HSE06 on r2SCAN geometries predicts that a Ga atom (bonded to 5 O at 1.89 to 2.02 Å) in In-Ga-Zn oxide (amorphous, 2:1:1 metal atomic ratio) (defect-free, quenched sample 8) (remark: such values missed their lab check; a learned potential made the glass) has a ⁷¹Ga quadrupolar coupling constant C_Q of 17.0 MHz.

PBE0-D3(BJ) on r2SCAN+rVV10 geometries gives the reaction Nb-O + H2 → Nb-H + H-O of one molecule with one Nb-O bond in glassy Nb2O5 (mean over 3 typical bonds) (remark: the same calculation in r2SCAN+rVV10 missed its lab check on reaction energies; a learned potential made the glass; the search is unsure in glasses with a metal; reducing the cations instead may be far more favourable; at some sites the attacked bond doesn't fully break) an E(product) − E(empty glass) − E(free molecule) of 1.07 eV.

PBEsol on r2SCAN geometries predicts that a platinum substitutional on silicon in cubic NiSi2 in Fm-3m (rich limits set by the pure elements or spontaneous vacancies, ignoring other compounds) (remark: not checked against measurements; may not be converged with the cell's size) has a dissolution energy of Pt from bulk Pt (Ni-rich) of -1.66 eV and a dissolution energy of Pt from bulk Pt (Si-rich) of -0.98 eV.

optB88-vdW//rev-vdW-DF2 predicts that the surface reaction Co(CO)3(NO)(ads) → Co(CO)2(NO)(ads) + CO(ads) on Co/Si-terminated CoSi(100) with preadsorbed Si at a coverage of 13.7 nm⁻² (1.17 nm² cell) (remark: the same calculation in rev-vdW-DF2 missed its lab check on clean surfaces' barriers) has an E_TS relative to the gas-phase reactant of -1.35 eV.

HSE predicts that polar orthorhombic (Pca21) Hf0.75Zr0.25O2 with Y on 12.5% of the cation sites and compensating vacancies on 3.12% of the O sites (stress-free, one quasi-random Hf21Zr7Y4O62 cell, single domain, axis 1 the long one and 3 along the polarization as counted from fluorite) (remark: not checked against measurements) has an elastic modulus C11 of 325 GPa, an elastic modulus C22 of 388 GPa, an elastic modulus C33 of 392 GPa, an elastic modulus C23 of 130 GPa, an elastic modulus C13 of 103 GPa and an elastic modulus C12 of 135 GPa.

r2SCAN+rVV10 gives the etch step (*N)2(*NH)Si(OH) + HF(g) + H2O(g) → (*N)(*NH)SiF(OH) + *NH + H2O(g) (HF breaking the Si-N back bond (to *N), with H2O as the proton's relay) on (0001)-oriented β-Si3N4 covered by OH and NH species at respective areal densities of 6.0 and 6.0 per nm² (1.50 nm² cell) (remark: this method missed its lab check on barriers; a higher saddle may lie on the way; the saddle covers only a later part of the step; the saddle covers only part of the step; the surface is metastable, as it has a lower form) an activation energy of the reverse reaction starting from the adsorbed products of 0.69 eV.

rev-vdW-DF2 gives cyclo[C(O)CCH2CHCCCH2CH2]* + O* → cyclo[C(O)CCHCHCCCH2CH2]* + OH* on Ir(100) (remark: this method missed its lab check) an E_a relative to separately adsorbed reactants of 1.32 eV.

ωB97X-D3(BJ) predicts that the reactant complex of the gas-phase abstraction Sc(N(CH3)2)3 + NH2 → Sc(CH3NCH2)(N(CH3)2)2 + NH3 (doublet) has a carbon–hydrogen distance for the bond that the reaction cleaves of 1.11 Å, a C-H Mayer bond order (bond broken by the reaction) of 0.94, a distance between the N and H atoms that become bonded in the reaction of 2.92 Å and a Mayer bond order of the N–H bond formed in the reaction of 0.00.

r²SCAN gives a defect pair of an iron substitutional on gallium and a germanium substitutional on gallium in wurtzite GaN in P6_3mc (net spin 5 μB at charge +1 and 4 μB at charge 0) a configuration-coordinate difference ΔQ between the q = +1 and q = 0 equilibrium geometries of 0.89 amu^½ Å and a max. atomic displacement, +1/0 of 0.07 Å.

rev-vdW-DF2 predicts that Ni(CO)4 adsorbed on Ni-terminated δ-Ni2Si(100) (axes b < a < c) precovered with 22.9 Ni per nm² (1.05 nm² cell) (remark: it may split as it lands) has a net Bader charge of the adsorbate of -1.20 e, an adsorption-induced work function shift Δφ of 0.45 eV and a maximum harmonic vibrational wavenumber of the adsorbate of 2056 1/cm.

r2SCAN-D4//ωB97X-D3(BJ) gives the gas-phase dissociative ionization e⁻ + Ta(CH2SiMe3)Cl4 → Ta(CH2SiMe3)Cl3⁺ + Cl + 2 e⁻ (remark: not checked against measurements) a thermodynamic energy threshold E_thr at 0 K of 10.30 eV.

LAK on r2SCAN geometries predicts that a Ga atom (neighbours O at 1.82, 1.86 and 1.88 Å; nearest metal Ga at 2.67 Å; 2.57 Å from the defect) with the most spin in its sphere at an O vacancy holding one H (charge 0; as H on metal; the missing O was bonded to 2 Ga and 1 Zn; nearest metals Ga at 1.8 Å, Zn at 2.0 Å, Ga at 2.2 Å, Ga at 2.6 Å and Ga at 2.8 Å) in amorphous oxide of Ga and Zn in the atomic ratio 5:1 (remark: a learned potential made the glass; it may ionize in a larger cell; this form is never the stable one in HSE06) has a site-projected s spin magnetisation (PAW sphere) of 0.091 electrons, a p-projected spin density integrated over the atomic PAW sphere of 0.086 electrons and an on-site d spin population (PAW sphere) of 0.015 electrons.

r2SCAN+rVV10 gives the etch step SF6(g) → 2 F (each on 2 Ru) + SF4 (on 1 Ru), where the SF4 is held only through its F, with no bond from its S to the surface (SF6 breaking its S-F bond) on bare Ru(10-10) (0.92 nm² cell) (remark: r2SCAN+rVV10's magnetism here may be an artefact) a ZPE correction to E_TS (referenced to separated reactants) of -0.11 eV and a zero-point contribution to the reaction energy, referenced to the separated reactants and taken to the product of -0.16 eV.

CCSD(T)//ωB97X-D3(BJ) predicts that the gas-phase dissociative electron attachment e⁻ + Al(CH2SiMe3)Cl2 → AlCl2 + CH2SiMe3⁻ (remark: not checked against measurements) has a thermodynamic energy threshold E_thr at 0 K of 2.75 eV.

RPBE//rev-vdW-DF2 predicts that the reaction Rh(acac)(cod)* → Rh(acac)* + cod* on Rh(211) precovered with 11.2 B per nm² (1.78 nm² cell, acac: acetylacetonate, cod: 1,5-cyclooctadiene) (remark: the surface itself rearranges; the barrier may be far too high, as the path may not begin at the reactant's lowest pose; DFT didn't follow the whole path; the reactant is unbound in this method, so this means little) has an E_TS − E_IS, with the adsorbed reactant as initial state of 1.10 eV.

PBEsol ΔSCF on r2SCAN+rVV10 geometries predicts that an N atom (bonded to 2 C and Zr, and to Ti of the surface; N-C 1.46 Å, N-Zr 2.20 Å, N-surface Ti 2.27 Å) of intact adsorbed ZrCp(NMe2)3 on bare, unpassivated (100) TiN (coverage 0.86 per nm²) (remark: not checked against measurements) has a core-level N 1s binding-energy shift (relative to N bonded to 2 C and Zr in gaseous ZrCp(NMe2)3, a mean over 3 such atoms, after adding the adsorbate-free surface's work function) of -0.73 eV.

r2SCAN on HSE06 geometries predicts that Mg on Al's site next to Si on Al's site in wurtzite AlN in P63mc (charge +1, spin 1/2, about C1 symmetry, nucleus: Al with 4 N at 1.89 to 1.90 Å, 2.87 Å from the atom with the most spin) (remark: the sign means little, as η is near 1) has a ²⁷Al C_Q of 1.23 MHz.

r2SCAN on r2SCAN+rVV10 geometries predicts that a Hf atom (in C6H18HfN3; bonded to 2 N and 2 H, and to 2 Ge of the surface) of the adsorbed product of the step Hf(NMe2)3* → Hf(NMe2)2* + NMe2* (earlier: Hf(NMe2)4 dissociates at its bond to NMe2) on bare (100)-oriented germanium surface with asymmetric dimers in a primitive (2×2) pattern (coverage 0.78 per nm²) (remark: the product may have lower forms; less sure, as electrons probably drifted into a level that the hole pulls down) has a Bader atomic charge q(Hf) in the core-hole final state, hole charge counted of 1.66 e and a Bader electrons gained by the adsorbate upon core-hole creation (overestimates the charge transfer) of 0.83.

transition-state theory on r2SCAN+rVV10 gives the etch step (*Si)GeH2Cl + H2O(g) → *SiH + GeH2Cl(OH)(g) (H2O breaking the last Ge-Si back bond) on Si(111) with a monolayer of H (one on each outermost Si atom) (1.15 nm² cell) (remark: this method missed its lab check on barriers; a lower path may exist) a log10(r/s⁻¹) for barrier crossing per vacant site from the gas at 1 Torr and 25 °C of -23.5, a log10(r/s⁻¹) for barrier crossing per vacant site from the gas at 1 Torr and 250 °C of -12.6, a log10(r/s⁻¹) for barrier crossing per vacant site from the gas at 1 Torr and 600 °C of -6.6, a log10 of the rate constant in s⁻¹ for reaction from the adsorbed state at 25 °C of -18.4 and a log10 of the rate constant in s⁻¹ for reaction from the adsorbed state at 250 °C of -6.2.

HSE predicts that a gallium monovacancy in zinc-blende GaSb (net spin 2 μB at charge -1 and 1 μB at charge -2) (remark: the spin is unsure) has a (-/2-) charge transition level above the VBM of 0.30 eV and a (-/2-) charge transition level below the CBM of 0.46 eV.

DD-PBE0 on HSE06 geometries gives a vanadium substitutional on aluminum in α-Al2O3 in R-3c (charge -1, spin 3/2, about C3 symmetry, nucleus: Al with 6 O at 1.88 to 1.96 Å, 2.63 Å from the atom with the most spin) a ²⁷Al C_Q of 1.54 MHz and a spin-up minus spin-down electron count in the atom's Voronoi cell of 0.005 electrons.

rev-vdW-DF2 gives the band of the bend of OH bonded to Si (mixed with the Si-O stretch of OH bonded to Si; motion of the slab's own bonds; one mode per cell) at the reacting site before the step O-H* + Hf(NEt2)4 → O-Hf(NEt2)3* + HNEt2 on OH-terminated α-cristobalite SiO2(101) with 4.9 single Si-OH groups per nm² (1.6 nm² cell) (remark: such values missed their lab check in r2SCAN+rVV10) a harmonic frequency of 976 1/cm.

r²SCAN predicts that the 12 O atoms (those within 4 Å of the defect) at an O vacancy (charge +2; the missing O was bonded to 3 In and 1 Ga; nearest metals Ga at 1.8 Å, In at 2.1 Å, In at 2.1 Å, In at 2.6 Å and Ga at 3.8 Å) in amorphous oxide of In and Ga in the atomic ratio 2:1 (remark: not checked against measurements; a learned potential made the glass; includes a lasting rearrangement of the glass; without the cell's charged background, about 0.2 eV higher per unit of positive charge) has a mean initial-state ΔE_B(O 1s) relative to the same atoms with no defect of 0.13 eV.

r2SCAN ΔSCF on r2SCAN+rVV10 geometries predicts that a surface Hf atom (bonded to 6 O; 0.8 Å below the adsorbate-free surface's top heavy atom) beside intact adsorbed AlMe2Cl on HfO2(001) (monoclinic, clean surface) (coverage 0.95 per nm²) (remark: its lab check passed, but had no case like this; the surface is metastable, as it has a lower form; its calibration, in a metal, may not carry over; a bond of the surface opens; less sure for a transition metal in a compound) has a Hf 4f7/2 core ionization energy (relative to the vacuum level of the surface with no adsorbate, calibrated using one experimental peak) of 22.12 eV.

r2SCAN + transition-state theory predicts that interstitial O in amorphous In-Ga oxide (In:Ga = 1:1) (mean over sites) (remark: a learned potential made the glass; not checked against measurements; it may sooner change its charge at most sites; a lower hop is often missed) has a log10 ν for the lowest-barrier O–O bond handover to another pair of O, ν in s⁻¹, q = 0, at 100 °C of 1.0, a log10 ν for the lowest-barrier O–O bond handover to another pair of O, ν in s⁻¹, q = 0, at 250 °C of 4.4 and a log10 ν for the lowest-barrier O–O bond handover to another pair of O, ν in s⁻¹, q = 0, at 400 °C of 6.3.

DD-RSH-CAM gives Re on Al's site in GaAl3P4 in P-43m (an ordered alloy) (remark: spin-orbit coupling matters here, and is left out; less sure for a partly filled d or f shell) a (2+/+) charge transition level above the VBM of 0.33 eV, a (2+/+) charge transition level below the CBM of 2.13 eV, a (+/0) charge transition level above the VBM of 0.93 eV, a (+/0) charge transition level below the CBM of 1.53 eV, a (0/-) charge transition level above the VBM of 2.22 eV and a (0/-) charge transition level below the CBM of 0.24 eV.

HSE gives Ge on Zr's site next to Mg on Zr's site in monoclinic ZrO2 in P21/c (charge -1, spin 1/2, about C1 symmetry, nucleus: Zr with 7 O at 2.09 to 2.21 Å, 3.12 Å from the atom with the most spin) (remark: this charge is never the stable one; the isotropic part is numerically unsure by about 3 MHz; the isotropic part lacks core polarization) an A(⁹¹Zr) principal value (smallest in magnitude) of 4.54 MHz, a zirconium-91 principal hyperfine coupling (intermediate in magnitude) of 4.85 MHz and a ⁹¹Zr hyperfine interaction tensor eigenvalue of greatest magnitude of 5.37 MHz.

DFT-LDA gives a bilayer of α-In2Se3-type Al2Se3 (fourfold side down) on α-In2Se3-type Al2Se3 (fourfold side up) sliding from AcBbA BcCaB to AcBbA CaAbC stacking (sites lettered from the bottom, anions in capitals) (remark: not checked against measurements; a change to the β form may be easier than sliding) an energy barrier to lateral sliding of the layers of 12.98 meV per unit cell and an interlayer slip barrier per unit interface area of 1.088 meV Å⁻².

ωB97M-V//ωB97X-D3(BJ) gives the gas-phase conversion of BBrI2 to BI3 via protonolysis by HI with release of HBr a κ_Eckart (highest TS, 100 °C) of 1.7, a κ_Eckart (highest TS, 200 °C) of 1.4, a κ_Eckart (highest TS, 300 °C) of 1.3 and a κ_Eckart (highest TS, 400 °C) of 1.2.

HSE06 on r2SCAN geometries predicts that an O atom (bonded to 3 In and 1 Zn; 3.14 Å from the defect) at an O vacancy holding one H (charge +1; as H on metal; the missing O was bonded to 2 In and 2 Zn; nearest metals Zn at 2.0 Å, In at 2.1 Å, In at 2.1 Å, Ga at 3.7 Å and Ga at 3.7 Å) in amorphous In-Ga-Zn oxide (In:Ga:Zn = 5:1:6) (remark: such values missed their lab check; a learned potential made the glass; includes a lasting rearrangement of the glass) has an electric quadrupole coupling constant C_Q of the O-17 nucleus of 1.63 MHz.

r²SCAN predicts that Ti on B's site in BN in F-43m (net spin 1 μB at charge 0 and 2 μB at charge -1) has a configuration-coordinate difference ΔQ between the q = 0 and q = -1 equilibrium geometries of 0.57 amu^½ Å and a max. atomic displacement, 0/-1 of 0.06 Å.

optB86b-vdW gives a bilayer of ZrSSe (S-Zr-Se from the bottom) on HfSe2 in AbC AcB stacking (sites lettered from the bottom, anions in capitals, strained to a common lattice) (remark: not checked against measurements) an electrostatic potential difference (vacuum above minus vacuum below) of -3.4 mV, a rigid-layer shear (C) mode frequency of 12.7 1/cm and a layer-breathing mode (LBM) frequency for rigid layers of 30.5 1/cm.